Calculated properties

crystal & case & method & remark & piezoelectric coupling coefficient kt^2 [%] \\
\hline
Sc-doped wurtzite GaN with Sc on 29.2% of cation sites & stress-free, one quasi-random Ga34Sc14N48 cell & DFT (LDA) & not checked against measurements & 8.3 \\
wurtzite GaN:Zr with 6.25% cation-site substitution and 2.08% of cation sites vacant for charge compensation & stress-free, one quasi-random Ga44Zr3N48 cell & hybrid DFT (HSE06) & not checked against measurements & 2.3 \\
Gd-doped wurtzite AlN with Gd on 16.7% of cation sites & (0001) film at -1% biaxial strain, one quasi-random Al40Gd8N48 cell & DFT (LDA) & the same calculation in r2SCAN+rVV10 missed its lab check & 7.0 \\
La-doped wurtzite Al₀.₇₅Sc₀.₂₅N with La on 2.08% of cation sites & stress-free, one quasi-random Al35Sc12LaN48 cell & hybrid DFT (HSE06) & the same calculation in r2SCAN+rVV10 missed its lab check & 15.4 \\